First-principles data

PBEsol on HSE06 geometries run on monoclinic hafnium oxide, Cuᵢ–La_Hf center, charge +1, spin 1/2, about C1 symmetry, nucleus: Cu with 4 O at 1.91 to 1.92 Å and 2 Hf at 2.56 Å, part of the defect and with the most spin (remark: transition-metal guests' couplings missed their lab check; the orbital term is left out, and may be large) finished: axial ⁶³Cu hyperfine coupling b (A∥ = a + 2b) = -201 MHz